[TASK] N_i point defect near the SiO2-on-Si3N4 interface, 1.1 Å deep in a-SiO2 from interface 2, 1 N + 1 Si bonded in charge state +1, 3 Si bonded in charge state -3 (remark: one site in one model; a metastable level in HSE06; its depth differs with its charge; the same calculation in HSE06 missed its lab check): (+1/0) charge transition level above the VBM of amorphous Si3N4 = 0.00 eV